Calculated properties

[PBEsol] RhAl2 (P-62m): calculated band gap Eg = 0.0 eV
[r²SCAN+SOC] Ba2MgF6 (P-3m1), (10-10) facet, t_film = 5.0 Å: electron affinity = 0.3 eV